Calculated properties

harmonic transition-state theory on RPBE//rev-vdW-DF2 gives SiHF3* dissociation to SiHF2* + F* at the (111) surface of molybdenum (remark: it probably has a faster way to split; the saddle is mainly another motion than the bond's breaking; the reactant is unbound in this method, so this means little) a log10(k_f/s⁻¹) at 200 °C of 9.2, a log10(k_f/s⁻¹) at 300 °C of 9.8 and a log10(k_f/s⁻¹) at 400 °C of 10.2.
harmonic transition-state theory on r²SCAN+rVV10//rev-vdW-DF2 predicts that the surface reaction CHCCHCCCHCHO* + O* ⟶ CHCCHCCCHCO* + OH* on the Ru(10-11) slab (remark: the same calculation in rev-vdW-DF2 missed its lab check on barriers; a lower path, on which other bonds change too, may exist; the barrier may be far too high, as the path may not begin at the reactant's lowest pose) has a log10 of the forward rate coefficient in s⁻¹ per surface site at 200 °C, for unit coverages of the reactants of -4.1, a log10 of the forward rate coefficient in s⁻¹ per surface site at 300 °C, for unit coverages of the reactants of -1.2, a log10 of the forward rate coefficient in s⁻¹ per surface site at 400 °C, for unit coverages of the reactants of 0.9 and a base-10 logarithm of the per-site reverse rate constant in s⁻¹ at 300 °C and unit coverages of -2.2.
harmonic transition-state theory on RPBE//rev-vdW-DF2 predicts that the Langmuir–Hinshelwood step H2* + Cl* → HCl* + H* on Al/Co-terminated CoAl(110) (remark: only an estimate, as no saddle converged) has a log10 of the forward rate coefficient in s⁻¹ per surface site at 200 °C, for unit coverages of the reactants of -4.2, a log10 of the forward rate coefficient in s⁻¹ per surface site at 300 °C, for unit coverages of the reactants of -1.8, a log10 of the forward rate coefficient in s⁻¹ per surface site at 400 °C, for unit coverages of the reactants of -0.1 and a base-10 logarithm of the per-site reverse rate constant in s⁻¹ at 300 °C and unit coverages of 3.3.
harmonic transition-state theory on optB88-vdW//rev-vdW-DF2 predicts that the reaction Rh(cyclo[CCH2CH2CHCHCH2CH2CH])(Cp)* → Rh(Cp)* + cyclo[CCH2CH2CHCHCH2CH2CH]* on Rh(211) (remark: the same calculation in rev-vdW-DF2 missed its lab check on barriers; the barrier may be far too high, as the path may not begin at the reactant's lowest pose; only an estimate, as no saddle converged) has a log10(k_f/s⁻¹) at 200 °C of -1.6, a log10(k_f/s⁻¹) at 300 °C of 0.9, a log10(k_f/s⁻¹) at 400 °C of 2.6 and a base-10 logarithm of the per-site reverse rate constant in s⁻¹ at 300 °C and unit coverages of -0.6.
harmonic transition-state theory on r²SCAN+rVV10//rev-vdW-DF2 gives the IrCl(CO)2* → IrCl(CO)* + CO* reaction on silicon-terminated IrSi(011) (axes b < a < c) (remark: the same calculation in rev-vdW-DF2 missed its lab check on barriers) a log10(k_f/s⁻¹) at 200 °C of 4.7, a log10(k_f/s⁻¹) at 300 °C of 5.9, a log10(k_f/s⁻¹) at 400 °C of 6.9 and a base-10 logarithm of the per-site reverse rate constant in s⁻¹ at 300 °C and unit coverages of 8.4.
harmonic transition-state theory on optB88-vdW//rev-vdW-DF2 gives *CHNH2 → *CNH2 + *H on RuAl(100) (Al-terminated) (remark: the same calculation in rev-vdW-DF2 missed its lab check on barriers) a log10(k_f/s⁻¹) at 200 °C of 3.1, a log10(k_f/s⁻¹) at 300 °C of 4.8, a log10(k_f/s⁻¹) at 400 °C of 6.1 and a base-10 logarithm of the per-site reverse rate constant in s⁻¹ at 300 °C and unit coverages of 8.0.
harmonic transition-state theory on r²SCAN+rVV10//rev-vdW-DF2 gives SiH3N(CH3)2(ads) → SiH2N(CH3)2(ads) + H(ads) on HfSi(210) (Si termination, b < c < a setting) (remark: the same calculation in rev-vdW-DF2 missed its lab check on barriers) a log10(k_f/s⁻¹) at 200 °C of 12.4, a log10(k_f/s⁻¹) at 300 °C of 12.6, a log10(k_f/s⁻¹) at 400 °C of 12.7, a base-10 logarithm of the per-site reverse rate constant in s⁻¹ at 300 °C and unit coverages of 9.9 and a log₁₀ of the surface reaction probability per collision from the gas phase at 300 °C of 0.0.
harmonic transition-state theory on rev-vdW-DF2 predicts that the reaction cyclo[CH(SiI3)CHCHCHCH]* → (Cp)* + SiI3* on Si-terminated NbSi2(10-12) (remark: this method missed its lab check on barriers) has a log10(k_f/s⁻¹) at 200 °C of 6.1, a log10(k_f/s⁻¹) at 300 °C of 7.6, a log10(k_f/s⁻¹) at 400 °C of 8.6, a base-10 logarithm of the per-site reverse rate constant in s⁻¹ at 300 °C and unit coverages of -0.5 and a log₁₀ of the surface reaction probability per collision from the gas phase at 300 °C of 0.0.